Computed values

compound & space group & case & theory & result \\
\hline
Ge2MoF8 & P-1 & - & r²SCAN+U+rVV10 & formation enthalpy -2.41 eV/atom \\
wurtzite beryllium oxide & - & defect pair of H at an interstitial site and an O monovacancy (H(i)–V(O)) & DFT-HSE06 & metastable ε(−1/0) − E_v 6.75 eV; metastable E_c − ε(−1/0) 2.83 eV; metastable ε(−2/−1) − E_v 8.67 eV; metastable E_c − ε(−2/−1) 0.90 eV; metastable ε(−3/−2) − E_v 8.11 eV; metastable E_c − ε(−3/−2) 1.46 eV \\
Nb3AsP6O24 & R3 & (0001) surface, ending in As over 3 O and, on the other side, ending in Nb over 3 O & DFT-r2SCAN & γ_avg 1.16 J/m²; mean tensile surface stress τ (in-plane average) 0.1 N/m \\
MgAl2SiN4 & I-42m & (110) surface, ending in N over 2 Al, from the bulk band edges & DFT-HSE06 & EA 2.56 eV \\